{"compound": "PtRu2", "space_group": "I4/mmm", "method": "SOGGA", "basal-plane ρλ [10⁻¹⁶ Ω m²]": 4.344, "ρ_0 × λ (∥ c) [10⁻¹⁶ Ω m²]": 9.837}
{"compound": "CuPt2Ti", "space_group": "I4/mmm", "method": "r²SCAN", "basal-plane ρλ [10⁻¹⁶ Ω m²]": 18.24, "ρ_0 × λ (∥ c) [10⁻¹⁶ Ω m²]": 7.331}
{"compound": "OsB", "space_group": "I41md", "method": "BEEF-vdW", "basal-plane ρλ [10⁻¹⁶ Ω m²]": 9.649, "ρ_0 × λ (∥ c) [10⁻¹⁶ Ω m²]": 8.780}
{"compound": "ZnCaSr2", "space_group": "P4mm", "method": "r²SCAN", "basal-plane ρλ [10⁻¹⁶ Ω m²]": 22.50, "ρ_0 × λ (∥ c) [10⁻¹⁶ Ω m²]": 20.47}
{"compound": "ZnSr2", "space_group": "I4/mcm", "method": "GGA-PBEsol", "basal-plane ρλ [10⁻¹⁶ Ω m²]": 25.01, "ρ_0 × λ (∥ c) [10⁻¹⁶ Ω m²]": 23.46, "ν (Hill average)": 0.314, "longitudinal acoustic velocity (polycrystalline average) [km s⁻¹]": 2.954, "polycrystalline transverse sound velocity [km s⁻¹]": 1.539, "elastic Debye temperature θ_D [K]": 154.4}
{"compound": "Ti2AuC", "space_group": "R3m", "method": "r²SCAN", "basal-plane ρλ [10⁻¹⁶ Ω m²]": 9.534, "ρ_0 × λ (∥ c) [10⁻¹⁶ Ω m²]": 15.61}
{"compound": "WCu2In", "space_group": "P4/mmm", "system": "on the lattice of WIr2In", "method": "GGA-PBEsol", "basal-plane ρλ [10⁻¹⁶ Ω m²]": 12.05, "ρ_0 × λ (∥ c) [10⁻¹⁶ Ω m²]": 12.07}
{"compound": "ScGeTe", "space_group": "P4/nmm", "method": "GGA-PBEsol", "basal-plane ρλ [10⁻¹⁶ Ω m²]": 10.60, "ρ_0 × λ (∥ c) [10⁻¹⁶ Ω m²]": 20.51, "ν (Hill average)": 0.242, "longitudinal acoustic velocity (polycrystalline average) [km s⁻¹]": 4.600, "polycrystalline transverse sound velocity [km s⁻¹]": 2.683, "elastic Debye temperature θ_D [K]": 319.8}
{"compound": "RhRuSr2Si2", "space_group": "P-4m2", "method": "GGA-PBEsol", "basal-plane ρλ [10⁻¹⁶ Ω m²]": 21.01, "ρ_0 × λ (∥ c) [10⁻¹⁶ Ω m²]": 17.82, "ν (Hill average)": 0.164, "longitudinal acoustic velocity (polycrystalline average) [km s⁻¹]": 3.857, "polycrystalline transverse sound velocity [km s⁻¹]": 2.445, "elastic Debye temperature θ_D [K]": 283.7}
{"compound": "RhPd", "space_group": "R-3m", "method": "LDA", "basal-plane ρλ [10⁻¹⁶ Ω m²]": 3.940, "ρ_0 × λ (∥ c) [10⁻¹⁶ Ω m²]": 3.770}
{"compound": "ZrScP2", "space_group": "R-3m", "method": "r²SCAN", "basal-plane ρλ [10⁻¹⁶ Ω m²]": 12.71, "ρ_0 × λ (∥ c) [10⁻¹⁶ Ω m²]": 13.90}
{"compound": "Al2NiMo", "space_group": "Fm-3m", "system": "biaxial ε_∥ = +1%, (001) plane", "method": "r²SCAN", "basal-plane ρλ [10⁻¹⁶ Ω m²]": 7.105, "ρ_0 × λ (∥ c) [10⁻¹⁶ Ω m²]": 7.124, "mean in-plane stress (negative in compression) [GPa]": 2.094}
{"compound": "CuY2Mg", "space_group": "P4/mmm", "system": "keeping the MgY2Ag lattice", "method": "GGA-PBEsol", "basal-plane ρλ [10⁻¹⁶ Ω m²]": 12.98, "ρ_0 × λ (∥ c) [10⁻¹⁶ Ω m²]": 18.68}
{"compound": "AlTa", "space_group": "P6_3/mmc", "method": "GGA-PBEsol", "basal-plane ρλ [10⁻¹⁶ Ω m²]": 8.597, "ρ_0 × λ (∥ c) [10⁻¹⁶ Ω m²]": 23.65}
{"compound": "rocksalt ZrN", "space_group": "Fm-3m", "system": "biaxial ε_∥ = -1.5%, (111) plane", "method": "TM", "basal-plane ρλ [10⁻¹⁶ Ω m²]": 6.891, "ρ_0 × λ (∥ c) [10⁻¹⁶ Ω m²]": 6.776, "elastic strain energy [meV per atom]": 7.163, "mean in-plane stress (negative in compression) [GPa]": -6.502}
{"compound": "CuBaSi", "space_group": "P-6m2", "method": "GGA-PBEsol", "basal-plane ρλ [10⁻¹⁶ Ω m²]": 11.05, "ρ_0 × λ (∥ c) [10⁻¹⁶ Ω m²]": 90.58}
{"compound": "GaIrV", "space_group": "I4mm", "method": "r²SCAN", "basal-plane ρλ [10⁻¹⁶ Ω m²]": 13.63, "ρ_0 × λ (∥ c) [10⁻¹⁶ Ω m²]": 7.920}
{"compound": "SnZr2N", "space_group": "R3m", "system": "keeping the Ti2SnN lattice", "method": "r²SCAN", "basal-plane ρλ [10⁻¹⁶ Ω m²]": 9.968}
{"compound": "VCu2", "space_group": "P6/mmm", "method": "r²SCAN", "basal-plane ρλ [10⁻¹⁶ Ω m²]": 36.73, "ρ_0 × λ (∥ c) [10⁻¹⁶ Ω m²]": 8.118}
{"compound": "RuAu", "space_group": "P-3m1", "method": "BEEF-vdW", "basal-plane ρλ [10⁻¹⁶ Ω m²]": 6.053, "ρ_0 × λ (∥ c) [10⁻¹⁶ Ω m²]": 22.92}
{"compound": "LaSr", "space_group": "P-6m2", "method": "r²SCAN", "basal-plane ρλ [10⁻¹⁶ Ω m²]": 29.00, "ρ_0 × λ (∥ c) [10⁻¹⁶ Ω m²]": 12.55}
{"compound": "YGaAl2", "space_group": "P4/mmm", "method": "GGA-PBEsol", "basal-plane ρλ [10⁻¹⁶ Ω m²]": 11.98, "ρ_0 × λ (∥ c) [10⁻¹⁶ Ω m²]": 11.35, "ν (Hill average)": 0.208, "longitudinal acoustic velocity (polycrystalline average) [km s⁻¹]": 5.690, "polycrystalline transverse sound velocity [km s⁻¹]": 3.456, "elastic Debye temperature θ_D [K]": 428.5}
{"compound": "ZnZr3", "space_group": "P-6m2", "method": "GGA-PBEsol", "basal-plane ρλ [10⁻¹⁶ Ω m²]": 10.96, "ρ_0 × λ (∥ c) [10⁻¹⁶ Ω m²]": 20.10}
{"compound": "AuLu2O2", "space_group": "I4/mmm", "method": "GGA-PBEsol", "basal-plane ρλ [10⁻¹⁶ Ω m²]": 14.42, "ν (Hill average)": 0.321, "longitudinal acoustic velocity (polycrystalline average) [km s⁻¹]": 3.649, "polycrystalline transverse sound velocity [km s⁻¹]": 1.873, "elastic Debye temperature θ_D [K]": 246.8}
{"compound": "InGa", "space_group": "P-6m2", "method": "GGA-PBEsol", "basal-plane ρλ [10⁻¹⁶ Ω m²]": 7.058, "ρ_0 × λ (∥ c) [10⁻¹⁶ Ω m²]": 6.061}
{"compound": "Nb2HfCN2", "space_group": "I4mm", "method": "GGA-PBEsol", "basal-plane ρλ [10⁻¹⁶ Ω m²]": 5.545, "ρ_0 × λ (∥ c) [10⁻¹⁶ Ω m²]": 78.54, "ν (Hill average)": 0.261, "longitudinal acoustic velocity (polycrystalline average) [km s⁻¹]": 7.184, "polycrystalline transverse sound velocity [km s⁻¹]": 4.085, "elastic Debye temperature θ_D [K]": 606.9}
{"compound": "AlCuHf", "space_group": "P-6m2", "method": "GGA-PBEsol", "basal-plane ρλ [10⁻¹⁶ Ω m²]": 15.26, "ρ_0 × λ (∥ c) [10⁻¹⁶ Ω m²]": 11.59, "ν (Hill average)": 0.253, "longitudinal acoustic velocity (polycrystalline average) [km s⁻¹]": 5.063, "polycrystalline transverse sound velocity [km s⁻¹]": 2.910, "elastic Debye temperature θ_D [K]": 381.6}
{"compound": "ordered ScTe0.5Se0.5", "space_group": "P-6m2", "system": "uniaxial [0001] strain of +4.5%, laterally clamped", "method": "r²SCAN", "basal-plane ρλ [10⁻¹⁶ Ω m²]": 24.29, "ρ_0 × λ (∥ c) [10⁻¹⁶ Ω m²]": 17.64, "elastic strain energy [meV per atom]": 18.92, "uniaxial stress (tension positive) [GPa]": 5.561}
{"compound": "TaNiSi", "space_group": "F-43m", "system": "+1% biaxial strain in the (001) plane", "method": "r2SCAN+rVV10", "basal-plane ρλ [10⁻¹⁶ Ω m²]": 9.435, "ρ_0 × λ (∥ c) [10⁻¹⁶ Ω m²]": 9.489, "elastic strain energy [meV per atom]": 2.791, "mean in-plane stress (negative in compression) [GPa]": 2.999}
{"compound": "TaZnAl2", "space_group": "I4/mmm", "method": "r²SCAN", "basal-plane ρλ [10⁻¹⁶ Ω m²]": 14.67, "ρ_0 × λ (∥ c) [10⁻¹⁶ Ω m²]": 16.16}
{"compound": "Ba5Mg", "space_group": "P-62m", "method": "GGA-PBEsol", "basal-plane ρλ [10⁻¹⁶ Ω m²]": 31.47, "ρ_0 × λ (∥ c) [10⁻¹⁶ Ω m²]": 26.73, "ν (Hill average)": 0.286, "longitudinal acoustic velocity (polycrystalline average) [km s⁻¹]": 1.979, "polycrystalline transverse sound velocity [km s⁻¹]": 1.083, "elastic Debye temperature θ_D [K]": 98.22}
{"compound": "AuPtNb2", "space_group": "I4/mmm", "method": "r2SCAN+rVV10", "basal-plane ρλ [10⁻¹⁶ Ω m²]": 8.239, "ρ_0 × λ (∥ c) [10⁻¹⁶ Ω m²]": 10.93}